Simulation summary

crystal  space group  case  functional  remark  isotropic ⁵⁷Fe hyperfine coupling constant A_iso [MHz]  axial component T of the ⁵⁷Fe hyperfine tensor (A∥ = a_iso + 2T) [MHz]
wurtzite GaN  P6_3mc  Si replacing Ga adjacent to Fe replacing Ga, charge +1, spin 5/2, about C1 symmetry, nucleus: Fe with 4 N at 1.95 to 2.03 Å, part of the defect and with the most spin  DD-PBE0 on HSE06 geometries  transition-metal guests' couplings missed their lab check; the orbital term is left out, and may be large  -14.3  -0.11
monoclinic Ga2O3  -  Si replacing Ga adjacent to Fe replacing Ga, charge +1, spin 5/2, on the Ga site with 4 O at a mean 1.84 Å and the Ga site with 6 O at a mean 2.00 Å, about Cs symmetry, nucleus: Fe with 6 O at 1.95 to 2.12 Å, part of the defect and with the most spin  HSE06  transition-metal guests' couplings missed their lab check; the orbital term is left out, and may be large  -20.8  -0.07